First-principles data

Task: estimate the LDA result for Sr2Li2HfSe5 (C2/m).
Answer: computed energy band gap 0.6 eV